DFT results

ωB97M-V//r²SCAN+rVV10 gives Mo(NtBu)2(NMe2)2 adsorbed on Si(100)-(2×1), with one OH and one H on each dimer, and every OH on the same side of the row (adsorbed without dissociation, 0.42/nm²) (remark: not checked against measurements; at best metastable, as a reacted form is lower in r2SCAN+rVV10) an adsorption energy E$_{ads}$ (negative = exothermic) of -1.02 eV.
vdW-DF2 predicts that Ti(OtBu)4 adsorbed on bare Cu(111) (adsorbed without dissociation, 0.67/nm²) (remark: the same calculation in r2SCAN+rVV10 missed its lab check) has an adsorption energy E$_{ads}$ (negative = exothermic) of -0.80 eV.
rev-vdW-DF2 predicts that trisilylamine adsorbed on bare Mo(110) (adsorbed without dissociation, 0.89/nm²) (remark: the same calculation in r2SCAN+rVV10 missed its lab check; partly dissociated, with a bond stretched by over 18%; at best metastable, as a reacted form is lower in r2SCAN+rVV10) has an adsorption energy E$_{ads}$ (negative = exothermic) of -5.41 eV.
rev-vdW-DF2//r²SCAN+rVV10 predicts that InEt3 adsorbed on hydroxylated wurtzite ZnO(10-10), with 3.0 terminal OH, 3.0 bridging OH and 3.0 H2O per nm² (adsorbed without dissociation, 0.75/nm²) (remark: not checked against measurements) has an adsorption energy E$_{ads}$ (negative = exothermic) of -0.93 eV.
ωB97M-V//r²SCAN+rVV10 predicts that TiCl$_{4}$ adsorbate on a clean bixbyite Y$_{2}$O$_{3}$(111) slab (adsorbed without dissociation, 0.52/nm²) (remark: not checked against measurements; at best metastable, as a reacted form is lower in r2SCAN+rVV10) has an adsorption energy E$_{ads}$ (negative = exothermic) of -3.87 eV.
HSE06-D3//r²SCAN+rVV10 predicts that RuCpEt(CO)2 adsorbed on amorphous Si2N2O with 1.7 NH2, 3.4 OH and 3.4 NH per nm² (coverage 0.85 per nm², intact) (remark: not checked against measurements; one small patch, and a learned potential made the glass; the surface is metastable, as it has a lower form) has an adsorption energy E$_{ads}$ (negative = exothermic) of -0.90 eV.
r²SCAN+rVV10 predicts that COS adsorbed on amorphous Al2O3 with 7.2 OH per nm² (coverage 0.90 per nm², intact) (remark: not checked against measurements; one small patch, and a learned potential made the glass; the surface is metastable, as it has a lower form) has an adsorption energy E$_{ads}$ (negative = exothermic) of -0.47 eV.
ωB97M-V//r²SCAN+rVV10 predicts that tris(N,N'-diisopropylformamidinato)indium adsorbed on α-cristobalite SiO2(101) with 4.9 single silanols per nm² (adsorbed without dissociation, 0.61/nm²) (remark: the same calculation in r2SCAN+rVV10 missed its lab check) has an adsorption energy E$_{ads}$ (negative = exothermic) of -1.18 eV.
RPBE-D3//r²SCAN+rVV10 gives atomic Cl adsorbed on fluorinated monoclinic ZrO2(-111), with 18.0 F per nm² (adsorbate loading of 0.75 per nm²) (remark: not checked against measurements; the surface is metastable, as it has a lower form) an adsorption energy E$_{ads}$ (negative = exothermic) of -0.12 eV and an E$_{ad}$ referenced to 0.5 Cl$_{2}$ of 1.18 eV.
optB88-vdW//rev-vdW-DF2 gives chlorine adatom on Si-terminated IrSi(011) (axes chosen so that b < a < c) (remark: the same calculation in rev-vdW-DF2 missed its lab check) an E$_{ads}$ (negative if bound) of -3.61 eV and a formation energy relative to HCl(g) and H$_{2}$(g) of -1.40 eV.
vdW-DF2 predicts that atomic H adsorbed on bare WC(0001), ending in W (coverage 1.14 per nm²) (remark: the same calculation in r2SCAN+rVV10 missed its lab check) has an adsorption energy E$_{ads}$ (negative = exothermic) of -3.25 eV and an E$_{ad}$ referenced to 0.5 H$_{2}$ of -0.80 eV.
r²SCAN+rVV10 predicts that BCl$_{3}$ on a free-standing MoS$_{2}$ monolayer (adsorbed without dissociation, 0.72/nm²) (remark: not checked against measurements) has an adsorption energy E$_{ads}$ (negative = exothermic) of -0.36 eV.
RPBE-D3//r²SCAN+rVV10 predicts that NbCl5 adsorbed on Si0.5Ge0.5(100)-(2×1), with one H on each dimer atom (coverage 0.82 per nm², intact) (remark: not checked against measurements; one random arrangement of the alloy) has an adsorption energy E$_{ads}$ (negative = exothermic) of -0.74 eV.
RPBE//rev-vdW-DF2 gives CoH(PF3)4 adsorbed on Si-terminated CoSi2(111) (remark: the same calculation in rev-vdW-DF2 missed its lab check) an E$_{ads}$ (negative if bound) of 0.27 eV and a formation energy relative to Co(s), HF(g), PH$_{3}$(g) and H$_{2}$(g) of -5.22 eV.
r²SCAN+rVV10 predicts that NH3 adsorbed on β-Si3N4(0001) with 6.0 OH and 6.0 NH per nm² (coverage 0.67 per nm², intact) (remark: not checked against measurements; the surface is metastable, as it has a lower form) has an adsorption energy E$_{ads}$ (negative = exothermic) of -0.67 eV.
rev-vdW-DF2 gives SiH$_{2}$I$_{2}$ on θ = 0.25 ML O (fcc hollows, 2×2) on Ir(111) (adsorbed without dissociation, 0.98/nm²) (remark: not checked against measurements; at best metastable, as a reacted form is lower in r2SCAN+rVV10) an adsorption energy E$_{ads}$ (negative = exothermic) of -1.21 eV.
rev-vdW-DF2 predicts that WOCl$_{4}$ adsorbed on bare TiSi$_{2}$(001), Strukturbericht type C54 (adsorbed without dissociation, 0.64/nm²) (remark: not checked against measurements; the thin slab distorts; the surface is metastable, as it has a lower form) has an adsorption energy E$_{ads}$ (negative = exothermic) of -5.62 eV.
r²SCAN+rVV10 gives MoO$_{2}$Cl$_{2}$ adsorbate on a clean bixbyite In$_{2}$O$_{3}$(111) slab (adsorbed without dissociation, 0.56/nm²) (remark: not checked against measurements; at best metastable, as a reacted form is lower in r2SCAN+rVV10) an adsorption energy E$_{ads}$ (negative = exothermic) of -1.99 eV.
RPBE//rev-vdW-DF2 gives Al(EtCp) adsorbed on Al-terminated RuAl(100) (remark: the same calculation in rev-vdW-DF2 missed its lab check) an E$_{ads}$ (negative if bound) of -0.14 eV and a reaction energy of formation from solid aluminum, gaseous CH$_{4}$ and gaseous H$_{2}$ of 8.57 eV.
optB88-vdW//rev-vdW-DF2 predicts that SiI$_{3}$N(CH$_{3}$)$_{2}$ on Si-terminated h-MoSi$_{2}$(10$\bar{1}$1) (remark: the same calculation in rev-vdW-DF2 missed its lab check) has an E$_{ads}$ (negative if bound) of -1.01 eV and a formation energy relative to CH$_{4}$(g), NH$_{3}$(g), SiH$_{4}$(g), HI(g) and H$_{2}$(g) of -1.77 eV.
RPBE-D3//r²SCAN+rVV10 predicts that SiCl4 adsorbed on fluorinated anatase TiO2(001), with 4.7 terminal F per nm² (coverage 0.78 per nm², intact) (remark: not checked against measurements; the real surface's reconstruction is left out) has an adsorption energy E$_{ads}$ (negative = exothermic) of -0.41 eV.
rev-vdW-DF2 gives the Mo$_{2}$N(001) slab (β phase, Mo/N termination) with HF adsorbed (remark: this method missed its lab check) an E$_{ads}$ (negative if bound) of -0.49 eV.
vdW-DF2 gives CH$_{4}$ adsorbed on the clean Pd(111) surface (adsorbed without dissociation, 0.95/nm²) (remark: the same calculation in r2SCAN+rVV10 missed its lab check) an adsorption energy E$_{ads}$ (negative = exothermic) of -0.15 eV.
rev-vdW-DF2//r²SCAN+rVV10 predicts that pyridine adsorbed on 4H-SiC(0001), with one H on each top Si atom (adsorbed without dissociation, 1.02/nm²) (remark: not checked against measurements) has an adsorption energy E$_{ads}$ (negative = exothermic) of -0.33 eV.